First-principles data

Co3Ge2SeS (R3m) by PET-OMat-S (machine-learned potential) (remark: doubtful: the cell and its end members may not have kept one structure) => energy of mixing from Co3Ge2Se2 and Co3Ge2S2 in the R-3m structure -0.631 meV/atom